crystal & space group & theory & remark & formation energy per atom [eV atom⁻¹] & observed \\
\hline
BaInSiF & P4/nmm, #129 & PBEsol & - & -1.6 & - \\
TaAlN (tantalum aluminum nitride) & P4/nmm, #129 & LDA & doubtful: it includes the strain energy of another functional's geometry & -0.8 & - \\
Nb5MoRu4 & P4/mmm & SevenNet-l3i5 (machine-learned potential) & - & -0.2 & - \\
ScAlSi$_2$ (scandium aluminum silicide) & P$\bar{3}$m1, #164 & r2SCAN-L & doubtful: it includes the strain energy of another functional's geometry & -0.3 & - \\
C$_{14}$H$_{10}$N$_4$Se$_4$ & P$\bar{1}$, #2 & rVV10 & - & 0.1 & - \\
MgAu$_2$F$_{12}$ (magnesium gold fluoride) & P$\bar{4}$m2, #115 & rev-vdW-DF2 & - & -1.3 & - \\
HfVMo$_2$N$_2$ (hafnium vanadium molybdenum nitride) & Amm2, #38 & HSE06 & - & -0.6 & - \\
Mo-Pd compound Mo$_3$Pd & Pm$\bar{3}$n, #223 & r2SCAN & - & 0.1 & - \\
BaLaAgS3 & Cmcm & PBEsol & - & -1.7 & - \\
Cs$_2$SeS$_2$ & Cmc2$_1$, #36 & HSE06 & - & -0.9 & - \\
Mg$_4$Zn$_3$O$_7$ (magnesium zinc oxide) & R$\bar{3}$m, #166 & r2SCAN & - & -2.4 & - \\
La-Ir-Rh-Pt compound LaIrRhPt$_3$ & Imma, #74 & SevenNet-l3i5 (machine-learned potential) & - & -0.6 & - \\
TiMo3W2PtIr & Pm & r2SCAN & - & -0.2 & - \\
Sc₂OIBr & C2/m, no. 12 & r2SCAN+D3(BJ) & - & -2.3 & - \\
LiAgB$_2$S$_4$ & I$\bar{4}$, #82 & HSE06 & - & -0.6 & - \\
Hf2TaSnS8 & P3m1 & HSE06 & doubtful: it includes the strain energy of another functional's geometry & -1.2 & - \\
Mo-Ru-Co compound MoRuCo & Amm2, #38 & PBEsol & - & 0.0 & - \\
RbMoTeO$_6$ & P$\bar{3}$1m, #162 & PBEsol & - & -1.6 & - \\
LiCrSe$_2$ (lithium chromium selenide) & R$\bar{3}$m, #166 & r2SCAN & - & -1.1 & - \\
GaIn$_3$N$_2$Sb$_2$ & Pm, #6 & r2SCAN+rVV10 & - & -0.1 & - \\
Sn$_3$Pb$_3$STe$_5$ & Cm, #8 & PET-OMat-S (machine-learned potential) & - & -0.4 & - \\
BaLaTi$_2$O$_6$ (barium lanthanum titanium oxide) & P4/mmm, #123 & HSE06 & doubtful: it includes the strain energy of another functional's geometry & -3.4 & - \\
Ni2In-type SrH$_2$ & - & vdW-DF3-opt2 & - & -0.6 & SrH2 (Pnma): formation enthalpy -177 kJ/mol \\
Ge$_2$In$_2$S$_5$ & P$\bar{3}$m1, #164 & r2SCAN+rVV10 & - & -0.5 & - \\
Pb$_3$HgS$_3$Se & R3m, #160 & rSCAN & - & -0.5 & - \\
KMnOSe & P4/nmm & r2SCAN & not the ground state & -1.0 & - \\
Co-Mn-Al compound Co$_2$MnAl$_4$ & I4mm, #107 & vdW-DF-cx & not the ground state; doubtful: it includes the strain energy of another functional's geometry & -0.2 & - \\
CoCrF$_6$ (cobalt chromium fluoride) & R$\bar{3}$, #148 & PBEsol & - & -2.2 & - \\
CoPdAuAgSn$_4$ & Cm, #8 & r2SCAN & - & -0.1 & - \\
TaRhCu2Ni2 & Imm2 & PBEsol & - & -0.2 & - \\
Sc-Pd-Zn-Ga compound Sc$_3$Pd$_2$Zn$_3$Ga & P$\bar{6}$, #174 & HSE06 & - & -0.7 & - \\
Hf$_3$V$_2$C$_4$N & R3m, #160 & rMS-RPBEl & doubtful: it includes the strain energy of another functional's geometry & -0.8 & - \\